Simulation summary

At the r2SCAN-L level, Al₆AgSr (space group P4/mmm) shows a ΔE_f of -0.18 eV/atom.
According to r²SCAN, Rh₂LaB₂C (space group I4/mmm) has a ΔE_f of -0.68 eV/atom.
According to vdW-DF2, HfAu2Al (space group P63/mmc) has a ΔE_f of -0.39 eV/atom.
At the r²SCAN level, SnGe₇ (space group I4̄2m) shows a ΔE_f of 0.02 eV/atom.
At the PBEsol level, Fr2NaTlF6 (space group Fm-3m) shows a ΔE_f of -2.44 eV/atom.
According to r²SCAN, MgAlInSe4 (space group Imma) has a ΔE_f of -1.00 eV/atom.
At the optB88-vdW level, Sn₃Si₂ (space group R3m) shows a ΔE_f of 0.15 eV/atom.
At the LDA level, K2NaSb (space group F-43m) shows a ΔE_f of -0.52 eV/atom.